{"compound": "AgSe3I", "space_group": "Pmna", "method": "r2SCAN+rVV10", "magnetization M [μB/atom]": 0.00}
{"compound": "Co₂ReO₆", "space_group": "P4₂/mnm", "method": "r2SCAN meta-GGA", "spin polarisation of the current along its most favourable direction [%]": 0.0, "maximal altermagnetic spin-splitting energy [eV]": 0.00, "average altermagnetic (AM) splitting of opposite-spin bands [eV]": 0.000}